DFT results

[DFT (r2SCAN)] K2RhF6 (P-3m1): density of states within about 0.4 eV of the Fermi level = 0.278 states/eV per atom, spin polarisation near the Fermi level = -82.70 %, largest spin moment on one atom = 0.588 μB
[MACE-MPA-0+D3(BJ) (machine-learned potential)] Zn3Tl3Al2GaO12 (Cm): bulk modulus = 150 GPa